| compound | space group | theory | states at the Fermi level [per eV per atom] |
|---|---|---|---|
| Ti$_{5}$Ge$_{2}$Si$_{2}$ | #64 | r2SCAN | 0.67 |
| Nb$_{2}$InC (niobium indium carbide) | #166 | r2SCAN | 0.45 |
| Mg14HfBi | P-6m2 | r2SCAN | 0.51 |
| Sr$_{2}$CaPd$_{4}$Ga$_{3}$ | #115 | r2SCAN | 0.53 |
| LaRhIr$_{2}$Al$_{4}$ | #166 | r2SCAN | 0.35 |
| LaCoGe$_{2}$ | #63 | r2SCAN | 0.34 |
| Y4Mg3Rh | P4/mmm | r2SCAN | 0.78 |
| Sr$_{2}$Pt$_{2}$Sn | #71 | r2SCAN | 0.53 |
| Fe$_{2}$MoAl | #123 | r2SCAN | 0.67 |
| SrCoGa | P4/nmm | r2SCAN+rVV10 | 0.72 |
| La$_{2}$ScPd$_{4}$Sb$_{3}$ | #115 | r2SCAN | 0.45 |
| Ag$_{4}$Au$_{2}$In$_{3}$ | #2 | r2SCAN | 0.26 |
| RbV3F9 | P6/mmm | r2SCAN+U | 0.28 |
| Ti$_{2}$IrPt | #123 | r2SCAN | 0.75 |
| Pt2FeAl | P4/mmm | r2SCAN | 0.34 |
| Ce$_{2}$VWN$_{6}$ | #14 | r2SCAN | 0.34 |
| FePd5As | P4/mmm | r2SCAN | 0.26 |
| NbTeSe | #156 | r2SCAN+rVV10 | 0.71 |
| Mg$_{4}$Au$_{3}$As | #166 | r2SCAN | 0.28 |
| SnSbTe$_{4}$ | #12 | r2SCAN+rVV10 | 0.51 |
| YMg$_{4}$Ni | #51 | r2SCAN | 0.50 |
| Nb$_{3}$Co$_{3}$N | #227 | r2SCAN | 0.86 |
| Ac$_{4}$Ni$_{3}$FeO$_{12}$ | #2 | r2SCAN+U | 0.12 |
| LiBa$_{2}$AlGe$_{2}$ | #72 | r2SCAN | 0.071 |
| Sc$_{2}$Fe$_{3}$Ga | #166 | r2SCAN | 0.61 |
| Sc2ZrP | Cmcm | r2SCAN | 0.55 |
| Ce6Mg23Si | Fm-3m | r2SCAN | 0.66 |
| LaMgB | #63 | r2SCAN | 0.55 |
| FrLiAmO$_{3}$ | #63 | r2SCAN | 0.26 |
| KLiUSe$_{3}$ | #63 | r2SCAN+rVV10 | 0.34 |
| Sc$_{4}$CoRh$_{2}$Au | #166 | r2SCAN | 0.55 |
| TaAgAl | #11 | r2SCAN | 0.46 |